r²SCAN+rVV10 predicts that InMnCo2 (Fm-3m) has an electronic DOS in a window of about ±0.2 eV centered on the Fermi energy of 0.997 states/eV per atom, a mean Fermi velocity ⟨vF⟩ of 2.933 10⁵ m/s, a spin polarisation in the vicinity of the Fermi level of -56.18 % and a maximum spin magnetic moment on a single atom of 3.448 μ_B.
WC predicts that Zn2RhCa (R3m) (same cell size and shape as CaAgZn2) has an electronic DOS in a window of about ±0.2 eV centered on the Fermi energy of 0.538 states/eV per atom and a mean Fermi velocity ⟨vF⟩ of 4.775 10⁵ m/s.
r²SCAN+rVV10 gives PdNb2 (Fmmm) ((100) in-plane biaxial strain of -1%) an electronic DOS in a window of about ±0.2 eV centered on the Fermi energy of 0.660 states/eV per atom, a mean Fermi velocity ⟨vF⟩ of 5.302 10⁵ m/s, a strain energy of 1.725 meV atom⁻¹ and an average in-plane normal stress (+ tensile, − compressive) of -1.633 GPa.
DFT (PBEsol) predicts that In3MgBa (I-4m2) has an electronic DOS in a window of about ±0.2 eV centered on the Fermi energy of 0.326 states/eV per atom, a Drude plasma energy ħω_p averaged over directions of 3.850 eV, an in-plane Drude plasma frequency of 4.244 eV, an ωp ∥ c of 2.905 eV, a bulk resistivity × MFP, directional mean of 23.62 10⁻¹⁶ Ω m² and a product of resistivity and electron mean free path in the ab plane of 20.10 10⁻¹⁶ Ω m².
HSE06 hybrid DFT predicts that MoGeSi (P4/mmm) has an electronic DOS in a window of about ±0.2 eV centered on the Fermi energy of 0.056 states/eV per atom.
HSE06 hybrid DFT predicts that Nb4GeSn3 (P-43m) has an electronic DOS in a window of about ±0.2 eV centered on the Fermi energy of 0.744 states/eV per atom.
SCAN+rVV10 gives VNi2Zn (P4/mmm) (on the lattice of VRu2Zn) an electronic DOS in a window of about ±0.2 eV centered on the Fermi energy of 0.731 states/eV per atom, a mean Fermi velocity ⟨vF⟩ of 2.691 10⁵ m/s, a spin polarisation in the vicinity of the Fermi level of -1.79 % and a maximum spin magnetic moment on a single atom of 1.368 μ_B.
LAK gives Ba2Zn2SiSn (P-6m2) an electronic DOS in a window of about ±0.2 eV centered on the Fermi energy of 0.221 states/eV per atom.